Calculated properties

Zn3CdSe3Te (No. 8), uniaxially strained by +1.5% along [001]
functional: MACE-MPA-0 (machine-learned potential)
remark: without LO-TO splitting
highest phonon wavenumber at q = 0 (without LO–TO splitting): 183 cm-1